PBE0-D3(BJ)/SMD//B3LYP-D4 with no outer waters run on uptake of one C2H5NO2 molecule by [Ge(C2H4NO2)(OH)3(H2O)](aq) to produce [Ge(C2H4NO2)2(OH)2](aq) with loss of 2 H2O, ligand, in any protonation state: glycinate (remark: not checked against measurements, and ωB97M-V/SMD's mean absolute error on binding constants is 8.1 log units) finished: log10 equilibrium constant (25 °C) = 8.3
PBE0-D3(BJ)//ωB97X-D3(BJ) run on the gas-phase dissociative electron attachment e⁻ + Ni(EtCp)H → NiH⁻ + EtCp (remark: not checked against measurements; a ground state's spin is unsure) finished: thermochemical reaction threshold ΔE(0 K) = 2.29 eV
transition-state theory on CCSD(T)//PBE0-D3(BJ) run on gas-phase reaction HfCl3(NHMe) → HfHCl3 + HN=CH2 (remark: not checked against measurements; the saddle lies below the separated products) finished: log10(k∞/s⁻¹) at 200 °C = -8.4, log10(k∞/s⁻¹) at 300 °C = -4.6, log10(k∞/s⁻¹) at 400 °C = -2.0
ωB97M(2)//PBE0-D3(BJ) run on gas-phase reaction Al(N(CH3)2)2(Me-amd) → Al(CH3NC(CH2)NCH3)(N(CH3)2) + HN(CH3)2, Me-amd: N,N'-dimethylacetamidinate (remark: not checked against measurements) finished: ΔrH(298 K) = 222.5 kJ mol⁻¹
harmonic transition-state theory on optB88-vdW//rev-vdW-DF2 run on surface reaction HN(CH3)2_ads → N(CH3)2_ads + H_ads on Al3Sc(111), Al/Sc termination (remark: the same calculation in rev-vdW-DF2 missed its lab check on barriers) finished: base-10 logarithm of the forward reaction rate constant in s⁻¹ at 200 °C = 4.3, base-10 logarithm of the forward reaction rate constant in s⁻¹ at 300 °C = 5.9, base-10 logarithm of the forward reaction rate constant in s⁻¹ at 400 °C = 7.1, log10 of the reverse rate constant in s⁻¹ at 300 °C, per site at unit coverages = 3.9, log10 of the reactive sticking coefficient at 300 °C = -0.9
rev-vdW-DF2 run on the reaction Mo((CH3)3CN)2(CH3NCH2)(N(CH3)2)* → Mo((CH3)3CN)2(N(CH3)2)* + CH3NCH2* on Mo(110) (remark: this method puts whole depositions too far uphill) finished: reaction energy with each species adsorbed separately = -0.96 eV
ωB97M-V//r2SCAN+rVV10 with a CCSD(T) cluster correction run on Cl-passivated Ge(110), reaction P(SiH3)3(g) + Cl* → P(SiH3)2* + SiH3Cl(g) (exchange with a surface group; the two bonds swap partners) at a surface Ge atom, 1.36 nm² cell (remark: not checked against measurements; includes a rearrangement after desorption; includes the strain of a crowded layer) finished: energy needed to release the adsorbed product into the gas phase = -1.80 eV
r2SCAN+rVV10 run on bare NiAl(110) surface, reaction HfCl4 → HfCl3* + Cl*, 0.92 nm² cell (remark: this method missed its lab check on barriers) finished: reaction barrier from the adsorbed state = 0.38 eV, ETS relative to the separated reactants = -1.17 eV
r2SCAN with HSE06 band edges run on tetragonal perovskite barium titanate, As(Ba) center (remark: the perfect host is probably unstable at 0 K; a charge may not be stable; the carriers may be the host's own; a further charge may be stable) finished: q_max (stable charge states) = 3 e
DFT-LDA run on Ge-doped o-ZrO2 (Pca2₁) at 12.5% of the cation sites, with the dopants layered in successive adjacent cation planes perpendicular to a, stress-free, Zr28Ge4O64 cell, single domain, axis 1 the long one and 3 along the polarization as counted from fluorite (remark: not checked against measurements) finished: piezoelectric modulus d33 = -3.6 pm/V, piezoelectric modulus d31 = -0.1 pm/V, piezoelectric modulus d32 = -3.6 pm/V, piezoelectric modulus d15 = -1.8 pm/V, piezoelectric modulus d24 = 10.2 pm/V, d33,f (clamped film, along c) = -4.90 pm/V
r2SCAN + T-matrix and Boltzmann transport run on β-silicon nitride, Mg(i) center, charge +2, no free-carrier scattering, averaged over directions (remark: this method missed its lab check on dopants that give free carriers; the defect's scattering is probably a little low; this method makes the pure crystal's conductivity far too high; rough, as an atom is too loosely held to be harmonic) finished: 300 K lattice thermal conductivity at a defect density of 1E17 cm-3 = 205 W/mK, lattice thermal conductivity at 300 K for a defect concentration of 1 × 10¹⁸ cm⁻³ = 204 W/mK, κ_lat(300 K) at a defect concentration of 1×10¹⁹ cm⁻³ = 194 W/mK, lattice thermal conductivity at 300 K for a defect concentration of 1 × 10²⁰ cm⁻³ = 146 W/mK, κ_lat(300 K) at a defect concentration of 1×10²¹ cm⁻³ = 61.1 W/mK
r2SCAN meta-GGA run on amorphous 3:2:1 indium-gallium-zinc oxide, In atom (bonded to 5 O; 3.79 Å from the defect) at an O vacancy (charge 0; the missing O was bonded to 2 In and 1 Ga; nearest metals In at 1.8 Å, In at 2.3 Å, Ga at 2.6 Å, Ga at 3.0 Å and Ga at 3.3 Å) (remark: not checked against measurements; a learned potential made the glass; it may ionize in a larger cell; with the core hole its sign may differ) finished: In 1s BE shift (initial state only) vs. mean In BE of the defect-free film = 0.12 eV, defect-induced initial-state shift in the In 1s binding energy of the same atom = 0.09 eV
r2SCAN meta-GGA run on monoclinic hafnium oxide (#14), (V(O) + V(Hf)) complex, charge -2, on the O site with 3 Hf at 2.04 to 2.14 Å finished: Bader partial charge q on one oxygen atom lying 2.2 Å from the defect center = -1.21 e, Bader partial charge q on one oxygen atom lying 2.3 Å from the defect center = -1.21 e, Bader partial charge q on one oxygen atom lying 2.5 Å from the defect center = -1.27 e, Bader partial charge q on one oxygen atom lying 2.6 Å from the defect center = -1.27 e, Bader partial charge q on one hafnium atom lying 2.7 Å from the defect center = 2.59 e, Bader partial charge q on one oxygen atom lying 3.0 Å from the defect center = -1.31 e
HSE06 hybrid DFT run on 4H-silicon carbide, (V(Si) + V(C)) complex, 4H polytype, charge -1, spin 1/2, on the quasi-cubic site of C and the quasi-cubic site of Si, about Cs symmetry, nucleus: C with 3 Si at 1.78 to 1.81 Å, 3.31 Å from the atom with the most spin, mean of 2 alike finished: isotropic ¹³C hyperfine coupling constant = 24.3 MHz, ¹³C anisotropic hyperfine parameter b (A∥ = a + 2b) = 8.41 MHz, spin density integrated over the atom's Voronoi cell = 0.090 electrons, l = 0 projected spin population in the atom's PAW sphere = 0.005 electrons, atomic p spin population ρp (PAW sphere) = 0.047 electrons
PBEsol ΔSCF on r2SCAN+rVV10 geometries run on dried amorphous SiO2, with strained, exposed Si and 1.4 free OH per nm², C atom (bonded to 2 H and 2 C; C-C 1.51 to 1.53 Å) of intact adsorbed BuOH, coverage 0.69 per nm² (remark: not checked against measurements; one small patch, and a learned potential made the glass; the surface is metastable, as it has a lower form) finished: core-level C 1s binding-energy shift (relative to C bonded to 2 H and 2 C in gaseous BuOH, 1.51 and 1.52 Å from its heavy neighbours) = 0.92 eV
HSE06 hybrid DFT run on interstitial O2 in a-InGaZnO with In:Ga:Zn = 2:1:2, at a site beside a void where it rests at charge 0 as a triplet O2 molecule, with O bonded to no metal, and O bonded to Zn at 2.44 Å (remark: a learned potential made the glass; not checked against measurements, and a related check on crystals missed; one site in one model; includes a lasting rearrangement of the glass) finished: (2-/0) CTL below the CBM = 0.45 eV, (-/0) CTL below the CBM = 0.72 eV, (2-/-) CTL below the CBM = 0.18 eV
r2SCAN meta-GGA run on monoclinic HZO (HfZrO4) (#7), Ag hopping between interstitial positions, an ordered alloy, path: the lowest for long-range travel along one line, charge +2 (remark: a rival form or path lies close; the supercell may bias an open shell's anisotropy; not checked against measurements) finished: lowest principal value of the elastic dipole difference, saddle point minus orientation-averaged ground state (positive = expansive) = -5.4 eV, intermediate principal value of the saddle-point elastic dipole tensor relative to the orientation-averaged ground state (positive = expansive) = 3.3 eV, largest principal value of the saddle-point elastic dipole tensor relative to the orientationally averaged ground-state dipole tensor (positive for lattice expansion) = 16.9 eV
rev-vdW-DF2 run on CHOH adsorbed on CO-precovered Ru(0001) with 9.8 CO per nm², 1.02 nm² cell finished: nearest-neighbour C_ads–Ru_surf distance = 2.06 angstrom, nearest-neighbour O_ads–Ru_surf distance = 2.23 angstrom, C-H bond length of the adsorbed species = 1.10 angstrom, C-O bond length of the adsorbed species = 1.43 angstrom, O-H bond length of the adsorbed species = 0.99 angstrom
LAK on r2SCAN geometries run on amorphous In-Zn-O with In:Zn = 1:1, Zn atom (bonded to 5 O at 1.95 to 2.27 Å), defect-free, quenched sample 3 (remark: such values missed their lab check; a learned potential made the glass; the sign means little, as η is near 1) finished: ⁶⁷Zn quadrupolar coupling constant C_Q = 19.6 MHz
DFT-LDA run on wurtzite ZnO with Mg on 25% of the cation sites, with the dopants filling whole columns along c, stress-free, Zn36Mg12O48 cell, single domain (remark: the same calculation in r2SCAN+rVV10 missed its lab check) finished: piezoelectric modulus d33 = 13.4 pm/V, piezoelectric modulus d31 = -6.4 pm/V, piezoelectric modulus d15 = -12.6 pm/V, d33,f (clamped film, along c) = 6.44 pm/V
r2SCAN meta-GGA run on hexagonal tantalum nitride (TaN) (#187), vacancy-mediated migration of Cu, on N's site, paired with a vacancy of N (remark: not checked against measurements; activation energies built on it missed their lab check) finished: Em in the (001) plane = 3.42 eV, Em (3D), upper bound = 5.75 eV, maximum saddle-point energy of the dopant-moving jumps, with the lowest dopant–vacancy pair as zero = 0.65 eV
r2SCAN meta-GGA run on amorphous In-Zn-O with In:Zn = 1:5, In atom (neighbours O at 2.10, 2.11, 2.18, 2.22 and 2.34 Å; nearest metal Zn at 3.01 Å; 6.63 Å from the defect) at an O vacancy (charge +1; the missing O was bonded to 2 In and 2 Zn; nearest metals Zn at 2.0 Å, In at 2.3 Å, Zn at 2.5 Å, In at 2.9 Å and Zn at 3.3 Å) (remark: not checked against measurements; a learned potential made the glass; it may ionize in a larger cell; this method's Ga and In couplings were 30 to 70% too small in two measured radicals; the isotropic part lacks core polarization; this form is never the stable one in HSE06) finished: Fermi contact term for ¹¹⁵In = 126 MHz, principal value of A(¹¹⁵In) with the smallest magnitude = 126 MHz, ¹¹⁵In A-tensor principal value (middle by absolute value) = 126 MHz, ¹¹⁵In hyperfine coupling tensor principal component (largest in magnitude) = 127 MHz
r2SCAN+rVV10 run on ZrO2:Cr (12.5 cat%) in the monoclinic P21/c phase with compensating V_O on 3.12% of sites, stress-free, one quasi-random Zr28Cr4O62 cell (remark: not checked against measurements) finished: energy relative to the polar orthorhombic Pca2_1 phase = -44.8 meV per formula unit
r2SCAN+rVV10 on rescaled rev-vdW-DF2 geometries run on Ni-doped Pd(111) (one substitutional Ni in the topmost layer) (remark: the same calculation in rev-vdW-DF2 missed its lab check on pure metals; magnetic, but relaxed without spin; reference state: magnetic, but relaxed without spin) finished: impurity segregation energy, E(this site) − E(same site type 4.5 Å deep) = 0.23 eV